Task: estimate the MACE-MPA-0 (machine-learned potential) result for tetragonal Pb₂RuSnO₆ (No. 87).
Answer: energy of formation -1.3 eV per atom

Task: estimate the DFT-LDA result for tetragonal SnSi₂ (No. 119) (remark: doubtful: it includes the strain energy of another functional's geometry).
Answer: energy of formation 0.1 eV per atom